Computed values

* a free-standing (110) film of 8 cation layers cut from polar orthorhombic (Pca21) ZrO2, polar axis c, with 4 H2O taken up on each face per 37 Å² cell: one-shot HSE06 on r2SCAN+rVV10 orbitals and geometries (remark: not checked against measurements; some molecules are loosely bound and turn easily; sensitive to the arrangement of H; the k-mesh can miss a band edge) E_vac − E_VBM averaged over both surfaces 7.61 eV, electron affinity referenced to the mean vacuum level of the two surfaces 1.85 eV, calculated bandgap energy (counting any surface states) 5.75 eV
* m-Hf0.5Zr0.5O2 (001) slab in vacuum (P21/c, 6 cation layers), alternating Hf and Zr planes, 2×1 supercell, clean surfaces: HSE06 on r2SCAN+rVV10 geometries (remark: not checked against measurements; the k-mesh can miss a band edge) E_vac − E_VBM at the surface with the higher E_vac 8.57 eV, ionisation potential referenced to the lower of the two faces' vacuum levels 8.04 eV, electron affinity referenced to the higher of the slab's two vacuum levels 3.39 eV, electron affinity (E_vac − EC), lower-E_vac surface 2.86 eV, calculated bandgap energy (counting any surface states) 5.18 eV
* m-HfO2 (111) slab in vacuum (P21/c, 8 cation layers), before adsorption: one-shot HSE06 on r2SCAN+rVV10 orbitals and geometries (remark: this method missed its lab check; the k-mesh can miss a band edge) mean bulk-based ionization potential (IP) of the top and bottom surfaces 8.13 eV